DFT results

CaZrNb2B8 (Immm, #71) / HSEsol / density of states within about 0.4 eV of the Fermi energy: 0.134 states/eV per atom
Mg2RuPtCu4 (I4/mmm, #139) / DFT-HSE06 / formation energy: -0.19 eV per atom
InAl2As3 (P3m1, #156) / DFT (LDA) / theoretical energy band gap: 0.86 eV
AlGa3SnAs2Se (Cm, #8) / PET-MAD-S 1.6 (machine-learned potential) / shear sound speed (polycrystalline): 2.577 km/s / Debye temperature (elastic): 291.6 K